First-principles data

## bare W(110), reaction MoOF4 → MoOF3* + F* at a full inhibitor layer of butanethiol (bound by BuSH → C4H9S* + ½ H2; 6.1 per nm²), 1.48 nm² cell
r2SCAN+rVV10 results
d_TS(Mo–F), reacting atoms: 2.43 Å
d_TS(Mo–W), reacting atoms: 2.82 Å
d_TS(F–W), reacting atoms: 2.09 Å